Computed values

HSE06 gives cubic BLuRu₃ (space group Pm3̄m) (using the HfRu₃B cell parameters) (remark: without LO-TO splitting) a highest phonon wavenumber at q = 0 (without LO–TO splitting) of 582 1/cm.
optB88-vdW predicts that trigonal Ta₂V (space group P3̄m1) (using the VMo₂ cell parameters) has a near-Fermi-level density of states (DOS, window half-width ≈ 0.2 eV) of 1.411 states/eV per atom and a mean Fermi speed of 3.421 10⁵ m/s.
r²SCAN+rVV10 gives NaCd2GaO4 (space group I-42m) (remark: doubtful: it relaxed to a cell whose proportions differ from the given one's by over 8%) an electron effective mass of 0.23 m0.
r²SCAN gives monoclinic Cl₄La₄SSe₃ (space group Pm) (under biaxial strain of +1.2% in the (001) plane) a lowest optical phonon frequency at Γ (imaginary shown as negative) of 51.10 1/cm, a direction-averaged optical dielectric constant of 6.098 and a polarization-averaged long-wavelength refractive index of 2.470.
r²SCAN predicts that rhombohedral AlCo (space group R3̄m) has a near-Fermi-level density of states (DOS, window half-width ≈ 0.4 eV) of 0.452 states/eV per atom, a Hill-averaged shear modulus G_H of 140.7 GPa, an E_VRH of 341.8 GPa, a C11 of 399.9 GPa, a C12 of 107.5 GPa and a C13 of 90.58 GPa. Experiment gives AlCo (B2, Pm-3m) a Young's modulus of 294 GPa.
PET-OMAD-S (machine-learned potential) predicts that tetragonal ordered Ta₀.₅Nb₀.₅Ru (space group P4/mmm) has a C44 of 66.51 GPa, a Poisson's ratio from the Hill-averaged bulk and shear moduli of 0.355, a polycrystalline longitudinal sound velocity of 5.154 km s⁻¹, an aggregate shear-wave velocity V_S of 2.443 km s⁻¹ and a Debye temperature (elastic) of 327.8 K.
HSE06 gives AuScTe2 (space group I-42d) a formation energy from the elements of -0.75 eV per atom.
r²SCAN predicts that orthorhombic Bi₂O₂S (space group Fmmm) has an atomic volume of 17.7 Å3/atom.
rVV10 gives HfZr2C2 (space group R-3m) a near-Fermi-level density of states (DOS, window half-width ≈ 0.2 eV) of 0.432 states/eV per atom.
r²SCAN gives orthorhombic N₄NbW₂Zr (space group Pmm2) an a-axis length of 2.949 angstrom, a lattice parameter b of 5.649 angstrom, a cell parameter along the c axis of 5.110 angstrom, a mass per unit volume of 11.86 g/cm^3 and a mean NN distance of 2.174 angstrom.
MS-B86bl gives tetragonal Ca₂LaRhSr (space group P4/mmm) (using the SrCa₂LaNi cell parameters) a near-Fermi-level density of states (DOS, window half-width ≈ 0.2 eV) of 0.838 states/eV per atom.
r²SCAN gives tetragonal IrMgPtSc (space group P4mm) a bulk resistivity at room temperature of 10.8 μΩ·cm.